orthorhombic GeSe (space group Cmcm, orthorhombic) / r²SCAN+rVV10 / D_calc 5.54 g/cm3 / decomposition energy ΔE_d (compound minus competing phases) 79 meV per atom / atomization energy per atom 3.54 eV atom⁻¹ [experiment: GeSe (Pnma): density = 5.6 g/cm³, cohesive energy = 642 kJ/mol (heats of formation)]
rhombohedral In2Zr6N3S6 (space group R-3, rhombohedral) / r²SCAN / D_calc 4.92 g/cm3 / decomposition energy ΔE_d (compound minus competing phases) 107 meV per atom / atomization energy per atom 5.76 eV atom⁻¹ / electronic DOS g(E_F) 0.22 per eV per atom